Relaxed structures from a DFT study of Se on Si's site next to interstitial H in Si (Fd-3m)

They can include metastable forms and reference structures, such as a clean host or a free molecule. Learned potentials proposed many of the starting structures, and made any amorphous part.

A periodic cell (HSeSi255, charge +1), relaxed in HSE06:
257
Lattice="-10.8781 10.8781 10.8781 10.8781 -10.8781 10.8781 10.8781 10.8781 -10.8781" pbc="T T T"
Si 9.513 6.803 -6.78
Si 8.138 8.161 -5.441
Si 4.078 4.079 -4.08
Si 6.793 6.793 -4.074
Si 9.513 9.499 -4.084
Si 6.793 12.238 -4.081
Si 4.078 14.957 -4.08
Si 12.173 6.734 -4.014
Si 5.44 2.721 -2.721
Si 10.877 2.713 -2.712
Si 2.721 5.44 -2.721
Si 8.157 5.437 -2.718
Si 13.575 5.397 -2.678
Si 5.437 8.159 -2.72
Si 10.868 8.162 -2.701
Si 2.718 10.877 -2.72
Si 8.162 10.887 -2.725
Si 5.437 13.599 -2.718
Si 14.954 1.359 -1.361
Si 6.797 4.077 -1.358
Si 4.078 6.799 -1.359
Si 1.36 9.519 -1.359
Si 6.806 9.512 -1.366
Si 4.08 12.233 -1.363
Si 1.365 14.963 -1.352
Si 12.234 4.041 -1.321
Si 9.511 6.793 -1.35
Si 5.432 0.009 0.004
Si 10.877 -0.002 0.002
Si 2.727 2.731 -0.012
Si 8.158 2.719 0.001
Si 13.599 2.695 0.025
Si 5.44 5.441 -0.001
Si 10.877 5.431 0.007
Si 2.72 8.16 -0.001
Si 8.156 8.155 0.006
Si 0.002 10.878 0.002
Si 5.445 10.875 -0.007
Si 2.722 13.591 -0.002
Si 20.363 -1.324 1.327
Si 1.323 1.392 1.327
Si 17.661 1.371 1.348
Si 14.952 -1.36 1.359
Si 12.235 1.344 1.375
Si 6.8 1.357 1.362
Si 4.077 4.084 1.359
Si 9.513 4.077 1.365
Si 14.954 4.08 1.36
Si 1.359 6.803 1.359
Si 6.795 6.797 1.364
Si 12.234 6.796 1.362
Si -1.345 9.52 1.375
Si 4.082 9.518 1.356
Si 9.518 9.515 1.362
Si 1.362 12.236 1.36
Si 6.8 12.232 1.355
Si 4.084 14.947 1.353
Si -1.358 14.955 1.362
Si 1.378 17.681 1.355
Si 2.733 0.07 2.649
Si -0.071 19.022 2.649
Si 8.163 -0.001 2.72
Si 13.595 -0.01 2.73
Si 19.008 0.007 2.712
Si -0.008 2.748 2.712
Si 5.433 2.716 2.711
Si 10.877 2.718 2.722
Si 16.31 2.723 2.722
Si 2.721 5.447 2.717
Si 8.151 5.433 2.722
Si 13.596 5.438 2.721
Si 0.01 8.16 2.73
Si 5.438 8.16 2.72
Si 10.876 8.155 2.721
Si -2.718 10.878 2.722
Si 2.722 10.876 2.718
Si 8.16 10.876 2.719
Si 0 13.593 2.72
Si 5.446 13.591 2.719
Si 2.715 16.299 2.71
Si -1.393 1.392 4.043
Si 14.954 -4.08 4.081
Si 6.809 -1.362 4.082
Si 12.236 -1.367 4.086
Si 17.661 -1.357 4.077
Se 1.341 -1.342 4.061
Si 4.074 1.364 4.098
Si 9.52 1.359 4.082
Si 14.952 1.36 4.08
Si 1.357 4.094 4.077
Si 6.792 4.072 4.085
Si 12.237 4.079 4.08
Si -1.361 6.803 4.08
Si 4.08 6.802 4.081
Si 9.514 6.795 4.08
Si -4.08 9.519 4.08
Si 1.366 9.52 4.086
Si 6.799 9.518 4.079
Si -1.36 12.235 4.082
Si 4.081 12.235 4.076
Si 1.362 14.946 4.082
Si -4.073 14.963 4.085
Si 10.879 -5.44 5.438
Si 16.315 -5.439 5.438
Si 8.167 -2.724 5.443
Si 13.596 -2.724 5.443
Si 5.457 0.009 5.435
Si 10.879 0.001 5.443
Si 16.309 0.002 5.441
Si -2.732 2.731 5.447
Si 2.716 2.739 5.437
Si 8.164 2.721 5.442
Si 13.595 2.72 5.44
Si -5.441 5.44 5.441
Si -0.003 5.447 5.441
Si 5.438 5.44 5.438
Si 10.878 5.439 5.438
Si -2.721 8.16 5.44
Si 2.723 8.16 5.443
Si 8.157 8.157 5.437
Si -5.44 10.877 5.438
Si -0.002 10.876 5.443
Si 5.439 10.877 5.438
Si -2.722 13.591 5.442
Si 2.723 13.589 5.443
Si -0.01 16.299 5.435
Si -0.071 0.07 5.453
Si 3.163 -3.164 5.883
Si 9.518 -6.798 6.796
Si 6.797 -4.076 6.795
Si 12.235 -4.081 6.8
H 4.041 -4.042 6.762
Si 9.52 -1.357 6.801
Si 14.954 -1.362 6.8
Si 1.378 1.364 6.794
Si 6.808 1.367 6.804
Si 12.238 1.363 6.802
Si -1.361 4.084 6.798
Si 4.084 4.085 6.804
Si 9.522 4.082 6.801
Si -4.079 6.799 6.798
Si 1.361 6.802 6.8
Si 6.799 6.799 6.799
Si 12.239 6.798 6.796
Si -1.364 9.518 6.802
Si 4.08 9.52 6.8
Si 9.517 9.518 6.794
Si -4.083 12.233 6.801
Si 1.356 12.235 6.801
Si 6.797 12.237 6.796
Si -1.367 14.947 6.804
Si 4.075 14.958 6.795
Si 4.144 -1.296 6.864
Si 8.158 -5.435 8.154
Si 5.48 -2.698 8.2
Si 10.879 -2.718 8.159
Si 2.715 0.009 8.177
Si 8.165 0 8.166
Si -0.009 2.716 8.153
Si 5.44 2.72 8.16
Si 10.88 2.726 8.165
Si -2.721 5.441 8.16
Si 2.718 5.44 8.158
Si 8.157 5.438 8.157
Si 13.596 5.439 8.157
Si -5.44 8.159 8.157
Si 0 8.16 8.158
Si 5.437 8.157 8.157
Si 10.875 8.156 8.151
Si -2.727 10.875 8.165
Si 2.718 10.877 8.159
Si 8.154 10.876 8.152
Si 5.434 13.598 8.154
Si 6.791 -6.792 9.511
Si 12.235 -6.794 9.513
Si 4.075 -4.076 9.517
Si 9.518 -4.077 9.517
Si 1.362 -1.362 9.529
Si -1.358 1.357 9.521
Si 4.084 1.367 9.528
Si 9.523 1.364 9.52
Si -4.078 4.077 9.517
Si 1.365 4.072 9.512
Si 6.8 4.08 9.52
Si -6.794 6.793 9.513
Si -1.356 6.797 9.515
Si 4.078 6.799 9.519
Si 9.517 6.8 9.513
Si -4.086 9.512 9.526
Si 1.359 9.518 9.519
Si 6.793 9.521 9.513
Si -6.801 12.238 9.513
Si -1.365 12.232 9.52
Si 6.837 -1.357 9.557
Si 8.151 -8.151 10.871
Si 5.434 -5.435 10.878
Si 10.88 -5.433 10.874
Si 2.723 -2.724 10.887
Si 8.183 -2.722 10.903
Si 0 -0.001 10.883
Si 5.446 0 10.885
Si -2.719 2.719 10.878
Si 2.722 2.721 10.884
Si 8.159 2.719 10.879
Si -5.438 5.437 10.878
Si 0.002 5.433 10.871
Si 5.436 5.438 10.877
Si 10.869 5.445 10.882
Si -8.162 8.161 10.858
Si -2.714 8.155 10.876
Si 2.717 8.157 10.877
Si 8.146 8.15 10.866
Si 5.432 10.876 10.874
Si 9.506 -6.784 12.226
Si 6.797 -4.077 12.238
Si 4.081 -1.357 12.24
Si 1.362 1.359 12.24
Si 6.8 1.364 12.243
Si -1.355 4.077 12.233
Si 4.08 4.082 12.242
Si -4.07 6.793 12.231
Si 1.36 6.795 12.234
Si 6.793 6.8 12.237
Si -6.804 9.499 12.233
Si -1.358 9.515 12.238
Si 8.154 -5.433 13.6
Si 5.439 -2.718 13.599
Si 2.722 0.001 13.599
Si 0.001 2.718 13.597
Si 5.445 2.726 13.6
Si -2.713 5.431 13.597
Si 2.718 5.439 13.598
Si 8.162 5.445 13.589
Si -5.421 8.163 13.588
Si 0.001 8.155 13.596
Si 5.431 8.156 13.595
Si -6.735 6.734 14.893
Si 6.793 -6.794 14.955
Si 4.08 -4.081 14.955
Si 1.366 -1.367 14.956
Si -1.345 1.344 14.956
Si 4.082 1.363 14.958
Si -4.041 4.041 14.954
Si 1.36 4.079 14.957
Si -1.358 6.796 14.954
Si 2.723 -2.724 16.316
Si 0.01 -0.01 16.315
Si -2.695 2.695 16.319
Si 2.72 2.72 16.315
Si -5.398 5.397 16.296
Si 4.08 -1.362 17.674
Si 1.359 1.36 17.672
Si 2.721 0.002 19.029
Si 0.001 2.723 19.03
Si 1.357 -1.357 20.381
Si -1.372 1.371 20.381
Si -0.008 0.007 21.728

A periodic cell (HSeSi255, charge +1), relaxed in DD-r2SCAN (8.5% exact exchange):
257
Lattice="-10.8755 10.8755 10.8755 10.8755 -10.8755 10.8755 10.8755 10.8755 -10.8755" pbc="T T T"
Si 9.509 6.802 -6.779
Si 8.136 8.16 -5.441
Si 6.79 6.793 -4.073
Si 9.509 9.498 -4.083
Si 6.79 12.236 -4.08
Si 12.169 6.733 -4.014
Si 5.437 2.721 -2.721
Si 10.873 2.713 -2.712
Si 2.719 5.44 -2.721
Si 8.154 5.436 -2.717
Si 13.57 5.395 -2.676
Si 5.435 8.158 -2.719
Si 10.864 8.161 -2.702
Si 8.158 10.885 -2.725
Si 5.434 13.596 -2.718
Si 14.95 1.359 -1.361
Si 6.794 4.077 -1.358
Si 4.076 6.798 -1.359
Si 1.358 9.517 -1.359
Si 6.802 9.511 -1.365
Si 4.078 12.231 -1.363
Si 1.364 14.96 -1.353
Si 12.229 4.04 -1.321
Si 9.507 6.792 -1.35
Si 5.431 0.01 0.003
Si 10.874 -0.002 0.002
Si 2.725 2.732 -0.013
Si 8.155 2.719 0
Si 13.595 2.695 0.024
Si 5.437 5.441 -0.002
Si 10.873 5.431 0.007
Si 2.719 8.159 -0.001
Si 8.153 8.154 0.006
Si 0 10.876 0.002
Si 5.442 10.873 -0.007
Si 2.72 13.589 -0.002
Si 20.357 -1.324 1.326
Si 1.323 1.393 1.326
Si 17.656 1.371 1.348
Si 9.516 -1.361 1.359
Si 14.947 -1.359 1.358
Si 12.231 1.345 1.374
Si 6.798 1.357 1.362
Si 4.075 4.085 1.358
Si 9.51 4.077 1.365
Si 14.95 4.08 1.36
Si 1.358 6.802 1.358
Si 6.792 6.796 1.364
Si 12.23 6.796 1.362
Si -1.346 9.518 1.375
Si 4.08 9.516 1.356
Si 9.515 9.514 1.361
Si 1.36 12.234 1.359
Si 6.797 12.23 1.355
Si 4.082 14.945 1.352
Si -1.358 14.952 1.362
Si 1.376 17.677 1.354
Si 2.734 0.074 2.646
Si -0.074 19.016 2.646
Si 8.159 0 2.72
Si 13.591 -0.01 2.729
Si 19.003 0.008 2.711
Si -0.009 2.747 2.711
Si 5.431 2.716 2.71
Si 10.874 2.718 2.721
Si 16.305 2.723 2.721
Si 2.719 5.446 2.716
Si 8.148 5.433 2.722
Si 13.591 5.438 2.72
Si 0.009 8.159 2.729
Si 5.436 8.158 2.719
Si 10.873 8.154 2.72
Si -2.719 10.876 2.721
Si 2.721 10.875 2.717
Si 8.157 10.874 2.718
Si -0.001 13.591 2.72
Si 5.443 13.588 2.718
Si 2.713 16.296 2.709
Si -1.394 1.393 4.043
Si 14.949 -4.079 4.08
Si 6.806 -1.361 4.081
Si 12.232 -1.365 4.085
Si 17.656 -1.356 4.075
Se 1.336 -1.337 4.057
Si 4.073 1.365 4.097
Si 9.516 1.36 4.081
Si 14.947 1.361 4.078
Si 1.355 4.094 4.075
Si 6.79 4.072 4.084
Si 12.233 4.079 4.078
Si -1.362 6.802 4.079
Si 4.078 6.801 4.08
Si 9.511 6.794 4.079
Si -4.08 9.517 4.079
Si 1.364 9.518 4.085
Si 6.796 9.516 4.077
Si -1.361 12.234 4.081
Si 4.079 12.233 4.075
Si 1.36 14.944 4.081
Si -4.073 14.96 4.084
Si 10.875 -5.438 5.436
Si 16.31 -5.437 5.437
Si 8.163 -2.722 5.442
Si 13.591 -2.722 5.441
Si 5.453 0.01 5.434
Si 10.875 0.002 5.441
Si 16.304 0.003 5.439
Si -2.733 2.732 5.445
Si 2.715 2.739 5.435
Si 8.161 2.721 5.441
Si 13.591 2.721 5.439
Si -5.441 5.44 5.439
Si -0.004 5.446 5.439
Si 5.436 5.44 5.437
Si 10.874 5.439 5.436
Si -2.722 8.159 5.439
Si 2.721 8.159 5.441
Si 8.154 8.156 5.436
Si -0.003 10.875 5.441
Si 5.437 10.875 5.436
Si -2.722 13.589 5.441
Si 2.721 13.586 5.442
Si -0.011 16.296 5.434
Si -0.074 0.074 5.455
Si 3.155 -3.156 5.875
H 4.027 -4.028 6.748
Si 9.515 -6.796 6.795
Si 14.951 -6.797 6.797
Si 6.796 -4.074 6.794
Si 12.231 -4.079 6.798
Si 9.517 -1.356 6.799
Si 14.949 -1.36 6.798
Si 1.376 1.365 6.793
Si 6.805 1.367 6.802
Si 12.234 1.364 6.8
Si -1.362 4.085 6.796
Si 4.082 4.084 6.802
Si 9.519 4.082 6.799
Si 14.952 4.079 6.796
Si -4.08 6.798 6.796
Si 1.359 6.801 6.798
Si 6.796 6.799 6.797
Si 12.235 6.797 6.794
Si -1.365 9.516 6.801
Si 4.078 9.519 6.798
Si 9.514 9.516 6.792
Si -4.083 12.231 6.799
Si 1.355 12.233 6.799
Si 6.795 12.235 6.795
Si -1.368 14.945 6.802
Si 4.073 14.954 6.794
Si 4.141 -1.294 6.862
Si 10.871 8.155 8.149
Si 10.876 -8.152 8.15
Si 8.155 -5.433 8.153
Si 5.479 -2.696 8.2
Si 10.875 -2.717 8.157
Si 2.713 0.01 8.174
Si 8.162 0.002 8.164
Si 13.592 0 8.156
Si -0.011 2.716 8.151
Si 5.438 2.72 8.158
Si 10.877 2.726 8.162
Si -2.722 5.441 8.158
Si 2.717 5.44 8.156
Si 8.153 5.437 8.154
Si 13.592 5.439 8.155
Si -5.44 8.158 8.155
Si -0.001 8.158 8.156
Si 5.434 8.155 8.155
Si -2.727 10.873 8.162
Si 2.716 10.875 8.157
Si 8.151 10.874 8.15
Si 5.432 13.595 8.153
Si 6.789 -6.79 9.509
Si 12.231 -6.791 9.511
Si 4.073 -4.074 9.516
Si 9.515 -4.075 9.515
Si 1.36 -1.361 9.526
Si -1.358 1.357 9.518
Si 4.082 1.367 9.526
Si 9.52 1.365 9.518
Si -4.078 4.077 9.515
Si 1.364 4.072 9.51
Si 6.797 4.08 9.518
Si -6.794 6.793 9.511
Si -1.357 6.796 9.513
Si 4.076 6.799 9.516
Si 9.514 6.799 9.51
Si -4.086 9.511 9.523
Si 1.357 9.516 9.516
Si 6.79 9.519 9.511
Si -6.8 12.236 9.51
Si -1.366 12.23 9.518
Si 6.835 -1.355 9.555
Si 8.148 -8.149 10.868
Si 5.432 -5.433 10.876
Si 10.876 -5.431 10.872
Si 2.721 -2.722 10.884
Si 8.18 -2.72 10.9
Si -0.001 0 10.88
Si 5.443 0.002 10.882
Si -2.72 2.719 10.875
Si 2.72 2.721 10.881
Si 8.156 2.72 10.876
Si -5.438 5.436 10.875
Si 0.001 5.433 10.869
Si 5.434 5.437 10.874
Si 10.865 5.444 10.878
Si 8.143 8.149 10.863
Si -8.161 8.16 10.856
Si -2.715 8.154 10.874
Si 2.715 8.156 10.874
Si 5.43 10.874 10.872
Si 9.503 -6.782 12.224
Si 6.795 -4.075 12.236
Si 4.079 -1.356 12.237
Si 1.36 1.36 12.237
Si 6.797 1.365 12.24
Si -1.356 4.077 12.23
Si 4.078 4.082 12.239
Si -4.07 6.792 12.228
Si 1.358 6.794 12.231
Si 6.79 6.799 12.234
Si -6.803 9.498 12.23
Si 8.151 -5.431 13.596
Si 5.437 -2.717 13.595
Si 2.721 0.002 13.596
Si 0 2.718 13.594
Si 5.442 2.726 13.597
Si -2.714 5.431 13.593
Si 2.716 5.439 13.595
Si 8.158 5.444 13.585
Si -5.422 8.161 13.585
Si 0 8.154 13.593
Si 5.428 8.155 13.592
Si -4.041 4.04 14.95
Si -6.734 6.733 14.89
Si 6.79 -6.791 14.951
Si 4.078 -4.079 14.952
Si 1.364 -1.365 14.952
Si -1.346 1.345 14.952
Si 4.08 1.364 14.954
Si 1.358 4.079 14.953
Si -1.359 6.796 14.951
Si 2.721 -2.722 16.312
Si 0.009 -0.01 16.311
Si 5.436 0 16.312
Si -2.696 2.695 16.315
Si 2.719 2.721 16.311
Si -5.396 5.395 16.291
Si 4.077 -1.36 17.669
Si 1.358 1.361 17.668
Si 2.719 0.003 19.024
Si 1.355 -1.356 20.376
Si -1.372 1.371 20.377
Si -0.009 0.008 21.723

A periodic cell (HSeSi255, charge +1), relaxed in r2SCAN:
257
Lattice="-10.8885 10.8885 10.8885 10.8885 -10.8885 10.8885 10.8885 10.8885 -10.8885" pbc="T T T"
Si 9.52 6.81 -6.787
Si 8.145 8.17 -5.447
Si 6.798 6.801 -4.078
Si 9.52 9.51 -4.087
Si 6.798 12.251 -4.085
Si 12.183 6.741 -4.019
Si 5.444 2.724 -2.724
Si 10.886 2.716 -2.715
Si 2.722 5.447 -2.724
Si 8.164 5.443 -2.72
Si 13.587 5.402 -2.679
Si 5.441 8.168 -2.723
Si 10.877 8.171 -2.705
Si 8.167 10.898 -2.727
Si 5.44 13.613 -2.721
Si 14.968 1.361 -1.362
Si 6.802 4.082 -1.359
Si 4.081 6.806 -1.361
Si 9.519 6.8 -1.351
Si 1.36 9.529 -1.361
Si 6.81 9.522 -1.367
Si 4.083 12.246 -1.364
Si 1.366 14.978 -1.354
Si 12.244 4.045 -1.322
Si 5.437 0.01 0.003
Si 10.887 -0.002 0.002
Si 2.728 2.735 -0.013
Si 8.165 2.722 0
Si 13.611 2.698 0.024
Si 5.444 5.447 -0.002
Si 10.886 5.438 0.007
Si 2.722 8.169 -0.001
Si 8.163 8.164 0.006
Si 0 10.889 0.002
Si 5.448 10.886 -0.007
Si 2.724 13.605 -0.002
Si 20.381 -1.326 1.328
Si 1.325 1.395 1.328
Si 17.678 1.373 1.35
Si 9.528 -1.363 1.361
Si 14.965 -1.361 1.36
Si 12.246 1.346 1.376
Si 6.806 1.359 1.363
Si 4.08 4.09 1.36
Si 9.521 4.082 1.366
Si 14.968 4.085 1.362
Si 1.36 6.811 1.36
Si 6.8 6.804 1.365
Si 12.245 6.804 1.363
Si -1.347 9.53 1.376
Si 4.085 9.527 1.357
Si 9.526 9.525 1.363
Si 1.362 12.248 1.361
Si 6.805 12.245 1.356
Si -1.36 14.97 1.364
Si 4.087 14.962 1.354
Si 1.377 17.698 1.355
Si 2.739 0.075 2.648
Si -0.076 19.036 2.648
Si 8.169 0 2.723
Si 13.607 -0.01 2.732
Si 19.025 0.008 2.715
Si 5.437 2.72 2.713
Si 10.887 2.721 2.724
Si 16.325 2.726 2.724
Si -0.009 2.751 2.715
Si 8.158 5.439 2.725
Si 13.608 5.444 2.723
Si 2.722 5.453 2.719
Si 0.009 8.169 2.732
Si 5.442 8.168 2.722
Si 10.886 8.164 2.723
Si -2.722 10.889 2.724
Si 2.724 10.888 2.721
Si 8.166 10.887 2.722
Si -0.001 13.607 2.723
Si 5.45 13.604 2.721
Si 2.716 16.316 2.712
Si -1.396 1.395 4.048
Si 14.967 -4.083 4.085
Si 6.814 -1.363 4.085
Si 12.246 -1.367 4.09
Si 17.677 -1.358 4.08
Se 1.341 -1.342 4.065
Si 4.078 1.367 4.101
Si 9.528 1.362 4.086
Si 14.965 1.363 4.083
Si 1.357 4.099 4.08
Si 6.798 4.077 4.089
Si 12.247 4.083 4.083
Si -1.364 6.811 4.083
Si 4.082 6.809 4.085
Si 9.522 6.802 4.084
Si -4.085 9.529 4.083
Si 1.366 9.53 4.09
Si 6.804 9.528 4.082
Si -1.363 12.248 4.086
Si 4.084 12.248 4.08
Si -4.078 14.978 4.089
Si 1.362 14.962 4.085
Si 10.888 -5.444 5.443
Si 16.33 -5.443 5.444
Si 8.173 -2.725 5.448
Si 13.608 -2.725 5.448
Si 5.46 0.011 5.44
Si 10.888 0.002 5.447
Si 16.323 0.003 5.446
Si 2.718 2.742 5.441
Si 8.171 2.724 5.447
Si 13.607 2.724 5.445
Si -5.448 5.447 5.446
Si 5.442 5.446 5.443
Si 10.887 5.445 5.443
Si -0.004 5.453 5.446
Si -2.725 8.169 5.445
Si 2.724 8.168 5.448
Si 8.164 8.166 5.442
Si -0.003 10.888 5.448
Si 5.443 10.888 5.443
Si -2.725 13.605 5.447
Si 2.724 13.603 5.448
Si -0.012 16.316 5.44
Si -0.076 0.075 5.463
Si -2.736 2.735 5.452
Si 3.156 -3.156 5.879
Si 9.527 -6.804 6.803
Si 14.969 -6.805 6.805
Si 6.804 -4.079 6.802
Si 12.246 -4.084 6.807
H 4.03 -4.031 6.754
Si 9.528 -1.358 6.807
Si 14.967 -1.362 6.806
Si 1.377 1.367 6.801
Si 6.813 1.369 6.811
Si 12.249 1.365 6.809
Si -1.364 4.09 6.804
Si 4.087 4.089 6.81
Si 9.53 4.087 6.807
Si 14.97 4.084 6.804
Si -4.085 6.806 6.804
Si 1.361 6.809 6.806
Si 6.804 6.807 6.805
Si 12.249 6.805 6.802
Si -1.366 9.527 6.809
Si 4.083 9.53 6.807
Si 9.525 9.528 6.8
Si -4.088 12.246 6.807
Si 1.357 12.247 6.807
Si 6.803 12.249 6.803
Si -1.37 14.962 6.811
Si 4.078 14.971 6.802
Si 4.146 -1.296 6.87
Si 10.889 -8.162 8.16
Si 8.165 -5.44 8.162
Si 5.486 -2.699 8.209
Si 10.888 -2.72 8.167
Si 2.716 0.011 8.184
Si 8.172 0.002 8.173
Si 13.608 0 8.166
Si -0.011 2.72 8.161
Si 5.445 2.723 8.168
Si 10.89 2.729 8.172
Si -2.725 5.447 8.167
Si 2.72 5.446 8.166
Si 8.163 5.444 8.164
Si 13.608 5.445 8.165
Si -5.446 8.168 8.165
Si -0.001 8.168 8.166
Si 5.441 8.165 8.164
Si 10.884 8.165 8.158
Si -2.73 10.886 8.172
Si 2.719 10.888 8.167
Si 8.161 10.887 8.16
Si 5.439 13.611 8.162
Si 6.797 -6.798 9.52
Si 12.245 -6.799 9.522
Si 4.078 -4.079 9.528
Si 9.527 -4.08 9.526
Si 1.362 -1.363 9.538
Si -1.36 1.359 9.53
Si 4.087 1.369 9.537
Si 9.531 1.366 9.529
Si -4.083 4.082 9.526
Si 1.366 4.077 9.522
Si 6.806 4.085 9.529
Si -6.802 6.801 9.522
Si -1.358 6.804 9.524
Si 4.081 6.807 9.527
Si 9.525 6.807 9.522
Si -4.09 9.522 9.534
Si 1.359 9.528 9.528
Si 6.798 9.531 9.522
Si -1.367 12.245 9.529
Si -6.808 12.251 9.522
Si 6.843 -1.356 9.566
Si 8.158 -8.159 10.881
Si 5.439 -5.44 10.889
Si 10.889 -5.437 10.885
Si 2.724 -2.725 10.897
Si 8.189 -2.723 10.913
Si -0.001 0 10.893
Si 5.45 0.001 10.895
Si -2.723 2.722 10.888
Si 2.724 2.724 10.895
Si 8.165 2.723 10.889
Si -5.444 5.443 10.888
Si 0.001 5.439 10.882
Si 5.44 5.444 10.887
Si 10.878 5.45 10.891
Si -8.171 8.17 10.869
Si -2.718 8.164 10.887
Si 2.719 8.166 10.887
Si 8.152 8.159 10.876
Si 5.436 10.887 10.885
Si 9.515 -6.79 12.238
Si -1.357 4.082 12.245
Si -4.075 6.8 12.242
Si 1.36 6.802 12.246
Si 6.798 6.807 12.248
Si -6.811 9.51 12.244
Si 6.803 -4.08 12.25
Si 4.084 -1.358 12.252
Si 1.362 1.362 12.251
Si 6.805 1.366 12.255
Si 4.083 4.087 12.254
Si 8.161 -5.437 13.612
Si 5.443 -2.72 13.611
Si 2.724 0.002 13.612
Si 0 2.721 13.61
Si 5.448 2.729 13.613
Si -2.717 5.438 13.61
Si 2.719 5.445 13.611
Si 8.167 5.45 13.601
Si -5.429 8.171 13.601
Si 0 8.164 13.609
Si 5.435 8.165 13.608
Si -6.743 6.741 14.907
Si 6.798 -6.799 14.969
Si 4.083 -4.084 14.97
Si 1.366 -1.367 14.97
Si -1.347 1.346 14.97
Si 4.085 1.365 14.972
Si -4.046 4.045 14.967
Si 1.36 4.084 14.971
Si -1.36 6.804 14.969
Si 2.724 -2.725 16.331
Si 0.009 -0.01 16.33
Si 5.442 0 16.331
Si -2.699 2.698 16.334
Si 2.722 2.724 16.331
Si -5.403 5.402 16.31
Si 4.082 -1.362 17.691
Si 1.36 1.363 17.689
Si 2.722 0.003 19.047
Si 1.357 -1.358 20.401
Si -1.374 1.373 20.401
Si -0.009 0.008 21.749
